Simulation summary

Within DFT-r2SCAN, monoclinic NaMn2N3 (C2) is found to have a cell volume per atom of 9.5 A^3/atom.

Within HSEsol, cubic Mg3BePo4 (P-43m) is found to have a cell volume per atom of 32.9 A^3/atom.

Within DFT-PBE, tetragonal LaN2 (I4/mmm) is found to have a cell volume per atom of 14.6 A^3/atom.

RbNa3SnO3 (R-3) was studied in DFT-HSE06, where its theoretical smallest direct band-gap energy E_g,dir equals 3.18 eV.

LaFeNi8Cu4 (I4/mcm) was studied in DFT-r2SCAN, where its maximum local magnetic moment equals 2.87 Bohr magnetons, its volume magnetization μ_0M equals 0.44 T, its modulus of the electron spin polarization P(E_F) equals 49 % and its energetic preference for ferromagnetism over the lowest-lying alternative ordering equals 8 meV per magnetic atom.

RhGeTe (P21/c) was studied in DFT-r2SCAN, where its magnetic moment per atom equals 0.00 μ_B/atom.

Within DFT-HSE06, rhombohedral La2MnH7 (R-3m) is found to have a theoretical band-gap energy of 2.30 eV.

Within DFT-r2SCAN, orthorhombic SrCaCu2 (Amm2) is found to have a cell volume per atom of 26.0 A^3/atom.

orthorhombic SnVF8 (Imm2) was studied in r²SCAN+rVV10, where its mass per unit volume equals 3.79 g cm⁻³, its formation energy ΔE_cp relative to the most competing phases equals 56 meV per atom and its crystal binding energy relative to isolated atoms equals 4.40 eV per atom.

Within linear response in PBEsol, Ti2AgAl (I4/mmm) is found to have an electron-phonon coupling strength of 0.57.

Within DFT-r2SCAN, tetragonal RhPtAl2 (P4/mmm) is found to have a magnetic moment per atom of 0.00 μ_B/atom.

Within DFT-HSE06, triclinic TlRhSnBr6 (P1) is found to have a theoretical smallest direct band-gap energy E_g,dir of 2.40 eV.

monoclinic EuCl2·2H2O (C2/m) was studied in r²SCAN+rVV10, where its theoretical smallest direct band-gap energy E_g,dir equals 0.84 eV.

tetragonal Sr3FeO5 (P4/mmm) was studied in DFT-r2SCAN, where its formation enthalpy equals -2.62 eV per atom.

orthorhombic VFe2B2 (Pmmn) was studied in DFT-PBE, where its magnetic moment per atom equals 0.92 μ_B/atom.

Within DFT-r2SCAN, LaPd2Be3 (P6/mmm) (remark: the magnetic order is undecided) is found to have a magnetic moment per atom of 0.09 μ_B/atom.

Within DFT-r2SCAN, orthorhombic Sr2Nb5O10 (Amm2) is found to have a formation enthalpy of -2.88 eV per atom.

Within DFT-HSE06, cubic Rb2LiGaF6 (Fm-3m) is found to have a theoretical smallest direct band-gap energy E_g,dir of 8.85 eV.

Within diffusion Monte Carlo on cohesion (with LDA's fixed nodes, against r²SCAN), anti-Ruddlesden–Popper Ca4As2O (I4/mmm) is found to have a DMC correction to the cohesive energy of -0.20 eV per atom.

orthorhombic SrNiO2 (Cmcm) (no spin) was studied in r²SCAN+U, where its mass per unit volume equals 5.36 g cm⁻³.

rhombohedral CsLaS2 (R-3m) was studied in DFT-HSE06, where its cell volume per atom equals 32.7 A^3/atom.

Within DFT-HSE06, trigonal CaZn2As2 (P-3m1) is found to have a theoretical band-gap energy of 1.30 eV.

Within DFT-r2SCAN, tetragonal Sc2FeIr4SiB2 (P4/mbm) is found to have a cell volume per atom of 12.5 A^3/atom.

cubic ScCo3 (Pm-3m) was studied in DFT-PBE, where its maximum local magnetic moment equals 1.34 Bohr magnetons, its volume magnetization μ_0M equals 0.81 T, its modulus of the electron spin polarization P(E_F) equals 82 % and its energetic preference for ferromagnetism over the lowest-lying alternative ordering equals 68 meV per magnetic atom.